When a vanadium dopant on a Si site in HP3-S2Si (1 out of 8) is calculated with optB88-vdW, the net μ_spin per cell is 1 μB and the maximum local spin moment is 1.007 μB.

When a neutral O vacancy (3-fold site) in BaMnS2O8 in P321 (36-atom cell) is calculated with HISS, the net μ_spin per cell is 15 μB and the maximum local spin moment is 4.451 μB.